DFT results

formula & case & method & remark & core-level Rh 3d5/2 binding energy (from the Fermi level, calibrated to one measured line) [eV] & core-level Rh 3d5/2 binding-energy shift (relative to the substrate's own line) [eV] \\
\hline
pristine Rh(111) & surface Rh atom (bonded to 9 Rh, and to C of the adsorbate; 0.1 Å above the adsorbate-free surface's top heavy atom) beside intact adsorbed pyridine, adsorbed at an areal density of 1.01/nm² & RPBE ΔSCF on r²SCAN+rVV10 geometries & its lab check passed, but had no case like this & 306.83 & -0.39 \\